Rh (Fm-3m), interstitial Rh at the 1/2⟨110⟩ edge dislocation, b = 1/2⟨110⟩, line direction ⟨112⟩, slip plane (111), defect spacing of 9.3 Å along the line by PBEsol => core-centre distance of the minimum-energy site 3.2 angstrom, excess Voronoi volume of the lowest-energy site, evaluated in the undecorated dislocation core 3.6 %